DFT results

When interstitial Si in zinc-blende AlAs [F-43m] (charge +2) is calculated with DFT-PBEsol, the distance between Si and its 4 nearest Al neighbours is 2.65 Å, the stretching force constant between silicon and each of its 4 nearest aluminum atoms is 3.5 eV/Å², the distance between Si and its 6 nearest As neighbours is 2.83 Å and the stretching force constant between silicon and each of its 6 nearest arsenic atoms is 0.7 eV/Å².